DFT results

Within DFT-PBEsol, Pt5Si6 [C2/c] (at 6 GPa) is found to have a crystal density of 11.31 g cm⁻³, an average nearest-neighbor distance ⟨d_NN⟩ of 2.370 angstrom and a mean first-shell distance at the Pt site of 2.577 angstrom.

Within DFT-PBEsol, rhombohedral Nb2LiCsO6 [R32] is found to have a crystal density of 5.392 g cm⁻³, an average nearest-neighbor distance ⟨d_NN⟩ of 2.171 angstrom, an a-axis length of 5.683 angstrom, a c-axis length of 13.93 angstrom and a ⟨d⟩ from the Cs site to its 12 NNs of 2.842 angstrom.

rhombohedral Nb2Ta2Hf3N7 [R3m] was studied in DFT-PBE, where its crystal density equals 12.55 g cm⁻³, its average nearest-neighbor distance ⟨d_NN⟩ equals 2.221 angstrom, its a-axis length equals 3.166 angstrom, its c-axis length equals 54.02 angstrom and its ⟨d⟩ from the Hf site to its 6 NNs equals 2.240 angstrom.

Within DFT-PBEsol, orthorhombic CoAl3 [Imm2] is found to have a crystal density of 4.272 g cm⁻³, an average nearest-neighbor distance ⟨d_NN⟩ of 2.450 angstrom, an a-axis length of 2.848 angstrom, a length of lattice vector b of 8.264 angstrom, a c-axis length of 4.620 angstrom and a ⟨d⟩ from the Al site to its 12 NNs of 2.711 angstrom.